Computed values

r2SCAN+rVV10 predicts that In3Bi (Immm) has a theoretical band-gap energy (incl. SOC) of 0.00 eV.
HSE06 hybrid DFT gives Bi₃SiS₆ (Cmc2₁, #36) a theoretical band-gap energy (incl. SOC) of 0.00 eV.
HSE06 hybrid DFT gives Ba₂AgBiO₆ (Fm3̄m, #225) a theoretical band-gap energy (incl. SOC) of 0.00 eV.
r2SCAN meta-GGA predicts that La₂₁Mn₈Sn₇C₁₂ (Fm3̄m, #225) has a theoretical band-gap energy (incl. SOC) of 0.00 eV.